LiTl2CdCl5 (Cmc21) was studied in r2SCAN+rVV10, where its calculated smallest direct gap including spin–orbit coupling (SOC) equals 3.13 eV. Ba2CaFeO6 (Fm-3m) was studied in r2SCAN+U, where its N_5d(EF) of Ba in states/(eV·Ba atom) equals 0.053, its N_3d(EF) of Ca in states/(eV·Ca atom) equals 0.018, its N_3d(EF) of Fe in states/(eV·Fe atom) equals 0.016 and its N_2p(EF) of O in states/(eV·O atom) equals 0.70. Ca2Fe2CP2 (C2/m) was studied in DFT-r2SCAN, where its principal component of the electric field gradient at the carbon site equals -2.93 ×10²¹ V/m², its EFG asymmetry (C) equals 0.19, its principal component of the electric field gradient at the phosphorus site equals 2.95 ×10²¹ V/m² and its EFG asymmetry (P) equals 0.29. Within DFT-HSE06, AgCu2TeO6 (C2/c) is found to have a highest Cu on-site moment magnitude within atom-centered spheres of 0.75 μ_B, a highest Ag on-site moment magnitude within atom-centered spheres of 0.44 μ_B and a highest O on-site moment magnitude within atom-centered spheres of 0.19 μ_B. Within DFT-r2SCAN, Sc6Pt13In4 (Im-3m) is found to have a volume-normalized absorption cross section of a small nanosphere in water (400–700 nm) of 12 μm²/μm³ and a volume-normalized absorption cross section of a small nanosphere in water (700–1350 nm) of 5.7 μm²/μm³. Within DFT-r2SCAN, WAl (P4/nmm) is found to have a density of electronic states at εF of 0.40 per eV per atom. Within r2SCAN+rVV10, AgNb2Se2S4 (C2/m) is found to have a volume-normalized absorption cross section of a small nanosphere in water (400–700 nm) of 14 μm²/μm³ and a volume-normalized absorption cross section of a small nanosphere in water (700–1350 nm) of 6.2 μm²/μm³. Ni2Cu5Zn5 (C2/m) was studied in DFT-r2SCAN, where its atomic volume equals 12.0 Å³ per atom.